Simulation summary

1. rhombohedral ZrB (R3̄m, rhombohedral): PBEsol cell volume per atom 13.6 Å³/atom